Formula & Space group & Case & Method & Remark & Surface energy σ [J m⁻²] \\
\hline
(001) As2 Gd1 Ni4 surface & No. 136 & 9.3 Å film & r²SCAN & - & 1.6 \\
(10$\bar{1}$0) Ge1 Hf1 Pt1 surface & No. 189 & 5.8 Å film & HSE06 & doubtful: it includes the strain energy of another functional's geometry & 2.3 \\
(10$\bar{1}$0) Ca2 In1 Pd4 Sn1 surface & No. 164 & 3.9 Å film & rMS-RPBEl & doubtful: it includes the strain energy of another functional's geometry & 1.1 \\
(11$\bar{2}$0) Cd1 S2 Te2 Zn3 surface & No. 156 & 10.3 Å film & PBEsol & - & 0.3 \\
HfNbN2 & Pbcm & (010) surface, 10.5 Å film & MACE-MPA-0 (machine-learned potential) & - & 1.8 \\
(10$\bar{1}$0) Ir1 Ru5 surface & No. 189 & 4.0 Å film & PBEsol & - & 3.6 \\
Hf2Zr7 & P-62m & (10-10) surface, 7.5 Å film & HSE12s & doubtful: it includes the strain energy of another functional's geometry & 1.9 \\
(100) P1 Se1 Ti1 surface & No. 71 & 10.0 Å film & PBEsol & - & 1.4 \\
CaRhGeSi2 & I4mm & (100) surface, 8.3 Å film & r²SCAN & - & 1.0 \\
TiCo2NiSi2 & Pmn21 & (100) surface, 5.4 Å film & r²SCAN & - & 2.4 \\
(11$\bar{2}$0) C1 N2 Nb1 Ta2 surface & No. 156 & 8.9 Å film & r²SCAN+SOC & doubtful: it includes the strain energy of another functional's geometry & 3.0 \\
(001) Fe2 Sn13 surface & No. 2 & 15.7 Å film & PBEsol & - & 0.7 \\